crystal; symmetry; theory; static relative permittivity; expt.
CrAlMnO4 spinel; Imma, #74; r2SCAN+U and HSE06; 9; -
rhombohedral barium hexafluoroiridate(IV) (BaIrF6); R-3, #148; r2SCAN and HSE06; 8; -
Ba4Ga2O7; P21/c; DFT (r2SCAN); 24; -
trigonal Be2MgP2; P-3m1, #164; DFT (r2SCAN); 16; -
orthorhombic potassium trithionate (K2S3O6); Pnma, #62; DFT (r2SCAN); 6; static permittivity 5.7 (293 K, at 1.8 MHz)
InAlTeO6; P-31c; DFT (r2SCAN); 10; -
monoclinic NbAlSr4O8; P21/c, #14; DFT (r2SCAN); 29; static permittivity 22 (ceramic, microwave frequency)
triclinic V3BaO8; P-1, #2; r2SCAN+U and HSE06; 24; -
tetragonal ordered Ba0.8Ca0.2F2; I4/m, #87; DFT (r2SCAN); 8; -
orthorhombic Ga4Ba5Te4S7; Imm2, #44; r2SCAN and r2SCAN+rVV10; 12; -
orthorhombic Ti2Zn3O7; Cmc21, #36; DFT (r2SCAN); 66; -
tetragonal SnZrO4; I-4m2, #119; DFT (r2SCAN); 11; -